| formula | symmetry | method | remark | formation energy referenced to the C2/m phases of AsSe2 and SbSe2 [meV atom⁻¹] |
|---|---|---|---|---|
| monoclinic SbAs3Se8 | Cm | r2SCAN | doubtful: it includes the strain energy of another functional's geometry | 6.520 |